Computed values

tetragonal GeO2, Pt replacing Ge, charge +1, spin 1/2, about D2h symmetry, nucleus: Ge with 6 O at 1.85 to 1.92 Å, 3.48 Å from the atom with the most spin, mean of 4 alike / DD-PBE0 on HSE06 geometries / quadrupole coupling eQVzz/h of ⁷³Ge 15.8 MHz / net spin on the atom (in its Voronoi cell) -0.002 electrons
α-quartz SiO2, defect pair of Ga replacing Si and Ge replacing Si, charge +1, spin 1, about C1 symmetry, nucleus: Ge with 4 O at 1.70 to 1.83 Å, part of the defect, 1.83 Å from the atom with the most spin / r²SCAN on HSE06 geometries / quadrupole coupling eQVzz/h of ⁷³Ge -45.5 MHz / net spin on the atom (in its Voronoi cell) -0.012 electrons